AlGaIn2N4 (Cm), (100) plane strained biaxially by +1%, remaining dimensions unchanged
functional: HSE06@PBE
calculated band gap Eg: 1.77 eV